{"formula": "rhombohedral Co₃Ni₂", "sg": "R3̄m", "xc": "r²SCAN", "electrons per atom (filled shells, Co 3d)": 7.7, "band centre from the Fermi level (filled shells, Co 3d) [eV]": -2.97, "electrons per atom (filled shells, Ni 3d)": 8.8, "band centre from the Fermi level (filled shells, Ni 3d) [eV]": -2.41}
{"formula": "La4ON2", "sg": "R-3m", "xc": "r²SCAN+rVV10", "electrons per atom (filled shells, La 5d)": 1.7, "band centre from the Fermi level (filled shells, La 5d) [eV]": -2.27, "electrons per atom (filled shells, La 4f)": 0.2, "band centre from the Fermi level (filled shells, La 4f) [eV]": -2.37, "electrons per atom (filled shells, O 2p)": 4.8, "band centre from the Fermi level (filled shells, O 2p) [eV]": -4.85}
{"formula": "monoclinic Al₁₁FeLa", "sg": "C2/m", "xc": "r²SCAN", "electrons per atom (filled shells, Al 3p)": 2.1, "band centre from the Fermi level (filled shells, Al 3p) [eV]": -4.17}
{"formula": "SrSc2O4", "sg": "Pnma", "xc": "r²SCAN", "electrons per atom (filled shells, Sc 3d)": 1.2, "band centre from the valence band top (filled shells, Sc 3d) [eV]": -2.16, "electrons per atom (filled shells, O 2p)": 5.1, "band centre from the valence band top (filled shells, O 2p) [eV]": -1.65}
{"formula": "hexagonal BiLaPd", "sg": "P6₃mc", "xc": "r²SCAN+rVV10", "electrons per atom (filled shells, La 5d)": 2.1, "band centre from the Fermi level (filled shells, La 5d) [eV]": -2.67, "electrons per atom (filled shells, La 4f)": 0.2, "band centre from the Fermi level (filled shells, La 4f) [eV]": -2.05, "electrons per atom (filled shells, Pd 4d)": 9.3, "band centre from the Fermi level (filled shells, Pd 4d) [eV]": -3.18}
{"formula": "SrCaMg2F8", "sg": "I-4", "xc": "r²SCAN", "electrons per atom (filled shells, F 2p)": 5.8, "band centre from the valence band top (filled shells, F 2p) [eV]": -1.08}
{"formula": "orthorhombic Au₄BaSi₂", "sg": "Cmmm", "xc": "r²SCAN", "electrons per atom (filled shells, Ba 5p)": 6.0, "band centre from the Fermi level (filled shells, Ba 5p) [eV]": -13.32, "electrons per atom (filled shells, Au 5d)": 9.7, "band centre from the Fermi level (filled shells, Au 5d) [eV]": -4.85, "electrons per atom (filled shells, Si 3p)": 3.2, "band centre from the Fermi level (filled shells, Si 3p) [eV]": -3.71}
{"formula": "cubic IrNbTa₂", "sg": "Fm3̄m", "xc": "r²SCAN", "electrons per atom (filled shells, Ta 5d)": 3.8, "band centre from the Fermi level (filled shells, Ta 5d) [eV]": -2.98, "electrons per atom (filled shells, Nb 4d)": 4.6, "band centre from the Fermi level (filled shells, Nb 4d) [eV]": -2.24, "electrons per atom (filled shells, Ir 5d)": 7.7, "band centre from the Fermi level (filled shells, Ir 5d) [eV]": -4.19}
{"formula": "monoclinic CLi₃MnO₇Si", "sg": "P2₁/m", "xc": "r²SCAN+U", "electrons per atom (filled shells, O 2p)": 5.0, "band centre from the valence band top (filled shells, O 2p) [eV]": -3.49}
{"formula": "tetragonal CoNiPt₆", "sg": "P4/mmm", "xc": "r²SCAN", "electrons per atom (filled shells, Co 3d)": 7.5, "band centre from the Fermi level (filled shells, Co 3d) [eV]": -2.75, "electrons per atom (filled shells, Ni 3d)": 8.7, "band centre from the Fermi level (filled shells, Ni 3d) [eV]": -1.83, "electrons per atom (filled shells, Pt 5d)": 8.9, "band centre from the Fermi level (filled shells, Pt 5d) [eV]": -3.64}
{"formula": "Fr2Pb(NO3)2Cl2", "sg": "I41/amd", "xc": "r²SCAN", "electrons per atom (filled shells, Cl 3p)": 5.6, "band centre from the valence band top (filled shells, Cl 3p) [eV]": -1.85, "electrons per atom (filled shells, O 2p)": 4.5, "band centre from the valence band top (filled shells, O 2p) [eV]": -3.71}
{"formula": "Cs2TlLaO4", "sg": "I-4", "xc": "r²SCAN+rVV10", "electrons per atom (filled shells, Cs 5p)": 5.9, "band centre from the valence band top (filled shells, Cs 5p) [eV]": -7.33, "electrons per atom (filled shells, Tl 6s)": 0.9, "band centre from the valence band top (filled shells, Tl 6s) [eV]": -4.68, "electrons per atom (filled shells, Tl 6p)": 0.9, "band centre from the valence band top (filled shells, Tl 6p) [eV]": -2.09}
{"formula": "triclinic C₇H₉N₂NaO₆", "sg": "P1̄", "xc": "r²SCAN+rVV10", "electrons per atom (filled shells, H 1s)": 0.5, "band centre from the valence band top (filled shells, H 1s) [eV]": -6.98}
{"formula": "Pt2Mo-type MoNi₂", "xc": "r²SCAN", "electrons per atom (filled shells, Mo 4d)": 5.4, "band centre from the Fermi level (filled shells, Mo 4d) [eV]": -3.23, "electrons per atom (filled shells, Ni 3d)": 8.8, "band centre from the Fermi level (filled shells, Ni 3d) [eV]": -2.28}
{"formula": "CrB-type NiPr", "xc": "r²SCAN", "electrons per atom (filled shells, Pr 5d)": 2.4, "band centre from the Fermi level (filled shells, Pr 5d) [eV]": -1.91, "electrons per atom (filled shells, Ni 3d)": 8.9, "band centre from the Fermi level (filled shells, Ni 3d) [eV]": -1.73}
{"formula": "monoclinic CuO₈W₂Yb", "sg": "P2/c", "xc": "r²SCAN", "electrons per atom (filled shells, W 5d)": 3.1, "band centre from the Fermi level (filled shells, W 5d) [eV]": -6.38, "electrons per atom (filled shells, O 2p)": 4.9, "band centre from the Fermi level (filled shells, O 2p) [eV]": -4.82}
{"formula": "triclinic C₁₂H₁₀Ho₂O₁₆", "sg": "P1̄", "xc": "r²SCAN+rVV10", "electrons per atom (filled shells, Ho 5d)": 1.2, "band centre from the valence band top (filled shells, Ho 5d) [eV]": -4.23, "electrons per atom (filled shells, H 1s)": 0.4, "band centre from the valence band top (filled shells, H 1s) [eV]": -6.53, "electrons per atom (filled shells, C 2p)": 2.3, "band centre from the valence band top (filled shells, C 2p) [eV]": -5.24}
{"formula": "LiEu2IrO6", "sg": "P21/c", "xc": "r²SCAN", "electrons per atom (filled shells, Eu 5d)": 1.1, "band centre from the Fermi level (filled shells, Eu 5d) [eV]": -4.07, "electrons per atom (filled shells, Eu 4f)": 6.4, "band centre from the Fermi level (filled shells, Eu 4f) [eV]": -0.90, "electrons per atom (filled shells, Ir 5d)": 6.2, "band centre from the Fermi level (filled shells, Ir 5d) [eV]": -5.17}
{"formula": "trigonal AgO₆PtPu", "sg": "P3̄1c", "xc": "r²SCAN", "electrons per atom (filled shells, Pu 5f)": 4.8, "band centre from the valence band top (filled shells, Pu 5f) [eV]": -2.83, "electrons per atom (filled shells, O 2p)": 4.6, "band centre from the valence band top (filled shells, O 2p) [eV]": -4.13}
{"formula": "orthorhombic Ca₂GaZn", "sg": "Amm2", "xc": "r²SCAN", "electrons per atom (filled shells, Zn 3d)": 10, "band centre from the Fermi level (filled shells, Zn 3d) [eV]": -7.19, "electrons per atom (filled shells, Ga 4s)": 1.7, "band centre from the Fermi level (filled shells, Ga 4s) [eV]": -5.88, "electrons per atom (filled shells, Ga 4p)": 3.4, "band centre from the Fermi level (filled shells, Ga 4p) [eV]": -1.48}
{"formula": "ScFe2GeC", "sg": "Cmcm", "xc": "r²SCAN", "electrons per atom (filled shells, Ge 4p)": 3.2, "band centre from the Fermi level (filled shells, Ge 4p) [eV]": -4.04, "electrons per atom (filled shells, C 2p)": 3.4, "band centre from the Fermi level (filled shells, C 2p) [eV]": -3.99}
{"formula": "monoclinic Ga₂Sr₃Zn₄", "sg": "C2/m", "xc": "r²SCAN", "electrons per atom (filled shells, Zn 3d)": 10, "band centre from the Fermi level (filled shells, Zn 3d) [eV]": -7.29, "electrons per atom (filled shells, Ga 4s)": 1.7, "band centre from the Fermi level (filled shells, Ga 4s) [eV]": -5.95, "electrons per atom (filled shells, Ga 4p)": 3.5, "band centre from the Fermi level (filled shells, Ga 4p) [eV]": -1.50}
{"formula": "tetragonal AlCdCrO₄", "sg": "P4₁22", "xc": "r²SCAN+U", "electrons per atom (filled shells, O 2p)": 5.2, "band centre from the valence band top (filled shells, O 2p) [eV]": -3.12}
{"formula": "CaMg5S6", "sg": "C2/m", "xc": "r²SCAN", "electrons per atom (filled shells, S 3p)": 5.5, "band centre from the valence band top (filled shells, S 3p) [eV]": -1.93}